First-principles data

an intermediate of the gas-phase ligand exchange Cu(hfac)(cod) + BH3 → CuH(cod) + BH2OC(CF3)(CHC(CF3)(O)), singlet, with both the old and the new bonds; cod: 1,5-cyclooctadiene, hfac: hexafluoroacetylacetonate
functional: ωB97X-D3(BJ)
Cu-O bond length (bond that breaks during the reaction): 2.05 Å
Cu–O Mayer BO (bond cleaved in the reaction): 0.31
B-H bond length (bond that breaks during the reaction): 1.27 Å
B–H Mayer BO (bond cleaved in the reaction): 0.64
Cu–H separation for the bond created by the reaction: 1.69 Å
Mayer bond order of the new Cu–H bond made by the reaction: 0.34

gas-phase ligand exchange Cu(P(CH3)3)(acac) + SiH3N(CH3)2 → Cu(N(CH3)2)(P(CH3)3) + SiH3OC(CH3)(CHC(CH3)(O)), acac: acetylacetonate
functional: ωB97X-D3(BJ)
internuclear separation of the reacting Cu–O bond in the first reactant: 1.99 Å
Mayer's bond order for the reacting copper-oxygen bond in the first-listed reactant: 0.83
Hirshfeld charge of Cu in the first reactant: 0.29 e
r(Si-N) for the reacting bond of reactant 2: 1.72 Å
MBO of the reacting Si–N bond in reactant 2: 1.11
net atomic charge of Si in the second reactant from Hirshfeld analysis: 0.34 e

the reactant complex of the gas-phase ligand exchange Cu(acac)2 + SiCl4 → Cu(acac)Cl + SiCl3OC(CH3)(CHC(CH3)(O)), doublet; acac: acetylacetonate
functional: ωB97X-D3(BJ)
Cu-O bond length (bond that breaks during the reaction): 1.92 Å
Cu–O Mayer BO (bond cleaved in the reaction): 1.15
Si-Cl bond length (bond that breaks during the reaction): 2.02 Å
Si–Cl Mayer BO (bond cleaved in the reaction): 1.22
Cu–Cl separation for the bond created by the reaction: 3.03 Å
Mayer bond order of the new Cu–Cl bond made by the reaction: 0.05